Relaxed structures from a DFT study of one impact of a neutral 25 eV He atom on bare W(100); incident along the normal, on a line that passes 0.93 Å from W at the top and 1.44 Å from W 1.5 Å below the top

They can include metastable forms, forms that only their symmetry keeps from distorting, and reference structures, such as a clean host or a free molecule. Many lattices were held, and may come from another functional. Learned potentials proposed many of the starting structures, and made any amorphous part.

A slab after an impact (1 He and 64 W atoms), relaxed in r2SCAN with the first 8 atoms held:
65
Lattice="0 8.9415 0 -8.9415 -4.4708 0 0 0 25.1" pbc="T T F"
W -4.471 -2.235 2
W -6.706 0 2
W -2.235 0 2
W -4.471 2.235 2
W 0 2.235 2
W -6.706 4.471 2
W -2.235 4.471 2
W 0 6.706 2
W -6.704 -2.238 3.383
W -4.471 -0.002 3.383
W -0.004 0.004 3.383
W -6.705 2.238 3.361
W -2.234 2.236 3.39
W -4.471 4.47 3.386
W -0.006 4.468 3.381
W -2.245 6.704 3.386
W -8.938 -2.233 5.039
W -4.47 -2.232 5.045
W -6.709 -0.01 5.023
W -2.232 0 5.041
W -4.461 2.239 5.045
W -6.707 4.479 5.044
W -2.236 4.472 5.043
W -0.022 6.706 5.023
W -6.763 2.186 6.43
W -6.703 -2.217 6.577
W -4.469 -0.001 6.576
W -0.002 0.002 6.579
W -2.216 2.238 6.58
W -4.458 4.486 6.579
W -0.006 4.467 6.583
W -2.24 6.706 6.588
W -8.939 -2.216 8.199
W -4.454 -2.221 8.201
W -6.707 0.007 8.201
W -2.225 0 8.197
W -4.344 2.205 8.207
He -6.161 2.775 8.156
W -2.224 4.482 8.199
W -6.738 4.603 8.206
W -0.005 6.709 8.203
W -6.7 -2.198 9.776
W -4.47 -0.014 9.771
W -2.221 2.252 9.772
W -8.937 4.461 9.773
W -4.462 4.468 9.776
W -0.001 4.454 9.771
W -2.232 6.722 9.768
W -6.745 2.223 9.91
W -8.932 -2.264 11.374
W -6.708 0.032 11.408
W -2.237 0.034 11.367
W -4.451 2.197 11.387
W -6.71 4.538 11.388
W -2.239 4.514 11.372
W -4.464 6.676 11.38
W -0.008 6.664 11.398
W -6.722 -1.973 12.87
W -4.442 -0.273 12.871
W -6.709 2.548 12.873
W -2.235 2.516 12.865
W -4.457 4.195 12.877
W -0.017 4.182 12.883
W -2.229 6.995 12.875
W 0 8.675 12.877
